{"compound": "platinum at the coincidence-lattice interface of rhodium (111) with the aluminum-terminated (0001) face of α-phase Al₂O₃", "system": "interfacial solute density of one atom per 0.75 nm², 3:1 surface cells in coincidence at 30°, Al₂O₃ side strained by -2.2% and -2.2%", "method": "DFT (r2SCAN)", "remark": "not checked against measurements; an idealized interface, with no sites tried inside the Al2O3; the cell's two interfaces act on each other across the thin layer; the host has moments that may be an artifact", "free-surface segregation energy of a solute from a substitutional site in bulk Rh to the Rh fracture surface (negative if bound) [eV]": -0.36}
{"compound": "Ge segregant at the Ti-terminated Rh(111)/TiN(111) coincidence interface", "system": "interfacial solute density of one atom per 1.00 nm², 16:13 surface cells in coincidence at 13.9°, TiN side strained by -0.4% and -0.4%", "method": "DFT (r2SCAN)", "remark": "not checked against measurements; an idealized interface, with no sites tried inside the TiN; the conductor would break within itself first", "free-surface segregation energy of a solute from a substitutional site in bulk Rh to the Rh fracture surface (negative if bound) [eV]": -0.99}